Computed values

r²SCAN predicts that an O atom (bonded to 3 Ga at 1.85 to 1.92 Å) in amorphous Ga2O3 (quenched, defect-free, sample ID 1) (remark: such values missed their lab check; a learned potential made the glass) has a NQCC C_Q for ¹⁷O of 5.00 MHz and an EFG tensor asymmetry of 0.59. r2SCAN with semicore states predicts that an O atom (bonded to 4 In at 2.14 to 2.63 Å) in amorphous In-Ga-Zn-O (In:Ga:Zn = 4:1:1) (quenched, defect-free, sample ID 2) (remark: such values missed their lab check; a learned potential made the glass) has a NQCC C_Q for ¹⁷O of -1.56 MHz. r2SCAN with semicore states gives an O atom (bonded to 1 In and 2 Zn at 1.90 to 1.99 Å) in amorphous InGaZnO4 with a low mass density of 5.24 g cm⁻³ (quenched, defect-free, sample ID 4) (remark: such values missed their lab check; a learned potential made the glass) a NQCC C_Q for ¹⁷O of 4.97 MHz. r²SCAN gives an O atom (bonded to 2 Ga and 2 Zn; to 1 Ga and 2 Zn without the defect; 2.74 Å from the defect) at interstitial H (charge -1; as H on metal; nearest metals Zn at 1.6 Å, Zn at 1.7 Å, Zn at 2.7 Å, Zn at 3.0 Å and Zn at 3.0 Å) in amorphous In-Ga-Zn oxide (In:Ga:Zn = 1:3:6) (remark: such values missed their lab check; a learned potential made the glass; usually not the lowest form at this charge) a NQCC C_Q for ¹⁷O of -2.91 MHz and an EFG tensor asymmetry of 0.62. LAK on r2SCAN geometries predicts that an O atom (bonded to 3 Ga; 3.63 Å from the defect) at interstitial H (charge -1; as H on metal; nearest metals Ga at 1.6 Å, Ga at 1.7 Å, Ga at 2.9 Å, Ga at 3.1 Å and Ga at 3.2 Å) in amorphous In-Ga-Zn-O (In:Ga:Zn = 1:4:1) (remark: such values missed their lab check; a learned potential made the glass; usually not the lowest form at this charge) has a NQCC C_Q for ¹⁷O of 4.92 MHz. HSE06 on r2SCAN geometries gives an O atom (bonded to 3 In and 1 Zn at 2.06 to 2.19 Å) in amorphous In-Ga-Zn-O (In:Ga:Zn = 1:1:2) (quenched, defect-free, sample ID 3) (remark: such values missed their lab check; a learned potential made the glass) a NQCC C_Q for ¹⁷O of 1.51 MHz. LAK on r2SCAN geometries predicts that an O atom (bonded to 3 In; 3.84 Å from the defect) at interstitial H (charge -1; as H on metal; nearest metals In at 2.0 Å, In at 2.0 Å, Zn at 2.4 Å, Zn at 2.8 Å and In at 3.6 Å) in amorphous In-Ga-Zn-O (In:Ga:Zn = 5:1:3) (remark: such values missed their lab check; a learned potential made the glass; usually not the lowest form at this charge) has a NQCC C_Q for ¹⁷O of 5.56 MHz. HSE06 on r2SCAN geometries gives an O atom (bonded to 1 Ga and 2 Zn at 1.83 to 2.00 Å) in amorphous In-Ga-Zn-O (In:Ga:Zn = 4:2:3) (quenched, defect-free, sample ID 5) (remark: such values missed their lab check; a learned potential made the glass) a NQCC C_Q for ¹⁷O of 4.35 MHz. r²SCAN predicts that an O atom (bonded to 2 In and 1 Ga; 2.72 Å from the defect) at an O vacancy holding two H (charge 0; as two H on metals; the missing O was bonded to 2 In and 1 Ga; nearest metals Ga at 1.8 Å, In at 2.1 Å, In at 2.4 Å, Ga at 3.4 Å and Zn at 3.5 Å) in amorphous In-Ga-Zn-O (In:Ga:Zn = 3:1:2) (remark: such values missed their lab check; a learned potential made the glass) has a NQCC C_Q for ¹⁷O of 2.88 MHz and an EFG tensor asymmetry of 0.86. LAK on r2SCAN geometries predicts that an O atom (bonded to 2 In and 1 Zn; 3.61 Å from the defect) at an O vacancy holding one H (charge -1; as H on metal; the missing O was bonded to 4 In; nearest metals In at 1.9 Å, In at 2.2 Å, In at 2.3 Å, In at 2.7 Å and Zn at 2.9 Å) in amorphous In-Zn-O with In:Zn = 1:2 (remark: such values missed their lab check; a learned potential made the glass; it may ionize in a larger cell; metals trap two of the electrons, and in HSE06 such forms are almost never as stable as charge +1; the sign means little, as η is near 1) has a NQCC C_Q for ¹⁷O of 4.27 MHz. LAK on r2SCAN geometries gives an O atom (bonded to 2 In and 1 Ga; 2.82 Å from the defect) at interstitial H (charge +1; as a hydroxyl; nearest metals In at 2.6 Å, In at 2.8 Å, In at 2.9 Å, In at 3.0 Å and Ga at 3.1 Å) in amorphous In-Ga-Zn-O (In:Ga:Zn = 2:2:1) (remark: such values missed their lab check; a learned potential made the glass) a NQCC C_Q for ¹⁷O of 4.47 MHz. r²SCAN predicts that an O atom (bonded to 1 In and 3 Zn; 2.09 Å from the defect) at interstitial H (charge -1; as H on metal; nearest metals Ga at 1.5 Å, In at 2.3 Å, Zn at 2.5 Å, Zn at 2.5 Å and Zn at 3.1 Å) in amorphous In-Ga-Zn-O (In:Ga:Zn = 1:1:4) (remark: such values missed their lab check; a learned potential made the glass; usually not the lowest form at this charge; includes a lasting rearrangement of the glass; the sign means little, as η is near 1) has a NQCC C_Q for ¹⁷O of -2.41 MHz and an EFG tensor asymmetry of 0.94.